Computed values

| crystal | space group | case | theory | Se p contribution to the monolayer valence band maximum [%] | monolayer CBM Bi(s) fraction [%] | relative Bi-p weight at the conduction band edge of the isolated layer [%] | monolayer CBM In(s) fraction [%] | relative In-p weight at the conduction band edge of the isolated layer [%] | monolayer CBM Se(s) fraction [%] |
|---|---|---|---|---|---|---|---|---|---|
| monoclinic BiInSe2 | P21/m | orbitals: Bi In Se | r2SCAN+rVV10 | 53 | 0.00 | 52 | 1 | 20 | 13 |